DFT-r2SCAN predicts that K2YScO4 [C2/m] (window: 50 140) has a ν of the strongest IR band within 50–140 cm⁻¹ of 117 cm-1, an IIR of the most intense line in the range 50–140 cm⁻¹ of 4 km/mol per formula unit, a total IR intensity per unit volume between 50 and 140 cm⁻¹ of 0.06 km/mol per Å³, an intensity of the strongest IR band in the 50–140 cm⁻¹ region relative to the total IR intensity at all frequencies of 0.0 % and a frequency of the highest optical mode at q = 0 neglecting LO–TO splitting of 523 cm-1.